Calculated properties

Compound	System	Method	Remark	E_B(Ru 3d5/2) (E_F = 0, calibrated to one experimental line) [eV]	ΔE_B(Ru 3d5/2) relative to the substrate line [eV]
bare Ru(0001) slab	surface Ru atom (bonded to H and 9 Ru; level with the adsorbate-free surface's top heavy atom; one of 3 alike) beside the adsorbed product of the step Pt(MeCp)Me3 → C9H15Pt* + H* (Pt(MeCp)Me3 dissociates at a C-H bond of the ring's methyl), at a coverage of 0.99/nm²	RPBE ΔSCF on r2SCAN+rVV10 geometries	its lab check passed, but had no case like this; the product may have lower forms	279.66	-0.34